Simulation summary

Formula	Case	Theory	Result
m-ZrO2	Re_Zr defect	DFT (r2SCAN)	Bader charge of the Re atom in charge state +3 3.07 e; Bader charge of the Re atom in charge state +2 2.83 e; Bader charge of the Re atom in charge state +1 2.59 e; Bader charge of the Re atom in charge state 0 2.28 e; Bader charge of the Re atom in charge state -1 1.91 e
cassiterite (stannic oxide)	Re substituting for Sn	DFT (r2SCAN)	Bader charge of the Re atom in charge state +3 3.14 e; Bader charge of the Re atom in charge state +2 2.91 e; Bader charge of the Re atom in charge state +1 2.64 e; Bader charge of the Re atom in charge state 0 2.33 e